{"compound": "tetragonal AgHg2GaSe4", "space_group": "No. 121", "system": "point defect In(Hg), 1 in 8", "method": "PBEsol", "ΔE_sub [eV]": -0.2}
{"compound": "tetragonal CdZnI4", "space_group": "No. 115", "system": "point defect Te(I) (next to 2 Cd), 1 in 16", "method": "rVV10", "ΔE_sub [eV]": 1.9}